clean W(110), reaction C8H17S* + H2O → OctSH + OH* at a full inhibitor layer of 1-octanethiol (bound by OctSH → C8H17S* + ½ H2; 6.1 per nm²), 1.48 nm² cell, gas at 10 Pa by transition-state theory on optB88-vdW//r2SCAN+rVV10 (remark: r2SCAN+rVV10 missed its lab check on layers' densities and losses; a higher saddle may lie on the way) → log10 of the reverse rate constant in s⁻¹ at 250 °C 10.5, log10 γ (γ = reaction probability per collision) at 250 °C -21.0
bare (100) face of TiN, reaction Mo(CO)6 → Mo(CO)5* + CO* at a full inhibitor layer of (dimethylamino)dimethyl(octyl)silane (bound by SiMe2(nOct)(NMe2) → SiC12H28N* + ½ H2; 1.1 per nm²), 1.78 nm² cell, gas at 10 Pa by transition-state theory on r2SCAN+rVV10 (remark: not checked against measurements; from a constrained structure, not a true saddle; its electronic state is in doubt; with estimated vibrations) → log10 of the reverse rate constant in s⁻¹ at 250 °C 11.6
a-HfO<sub>2</sub> (6.7 OH/nm²), reaction [C4H9S]* + LaCp3 → C5H5* + [C4H9S]La(C5H5)2* (LaCp3 = tris(cyclopentadienyl)lanthanum) at a full inhibitor layer of butanethiol (bound by BuSH + OH* → C4H9S* + H2O; 3.3 per nm²), 1.19 nm² cell, gas at 10 Pa by transition-state theory on optB88-vdW//r2SCAN+rVV10 (remark: not checked against measurements; an unconfirmed saddle; in the adsorbed product the ligand only bridges to the surface; one patch of a glass that a learned potential made; with estimated vibrations) → log10 of the reverse rate constant in s⁻¹ at 250 °C 7.3
clean Ru(0001), reaction RuO4 → RuO3* + O* at a full inhibitor layer of 1-octanethiol (bound by OctSH → C8H17S* + ½ H2; 5.7 per nm²), 1.57 nm² cell, gas at 10 Pa by transition-state theory on r2SCAN+rVV10 (remark: not checked against measurements; from a constrained structure, not a true saddle; other bonds change too; the inhibitors move aside, over an unknown barrier; the rate leaves out the wait in a deeper state, so may be far too fast; the top may be a constrained point on the way into the layer; with estimated vibrations) → log10 of the reverse rate constant in s⁻¹ at 250 °C -17.0
clean Cu(111), reaction [C5HF6O2]* + HfCl4 → Cl* + [C5HF6O2]HfCl3* at a full inhibitor layer of hexafluoroacetylacetone (enol) (bound by Hhfac → C5HO2F6* + ½ H2; 2.7 per nm²), 1.48 nm² cell, gas at 10 Pa by transition-state theory on r2SCAN+rVV10 (remark: not checked against measurements; a higher saddle may lie on the way; a product has no bond to the surface, and might desorb; from a constrained structure, not a true saddle; the top may be a constrained point on the way into the layer; with estimated vibrations) → log10 of the reverse rate constant in s⁻¹ at 250 °C -2.7